Simulation summary

Ti on In's site with added H near the interface of amorphous HfO2 on amorphous In2O3, 3.0 Å into the amorphous In2O3 from interface 1 | r²SCAN (remark: one site in one model; shallow levels aren't counted) | thermodynamically stable charge state with EF at the valence band maximum of amorphous In2O3: 4 e | stable charge state at the CBM of amorphous In2O3: 2 e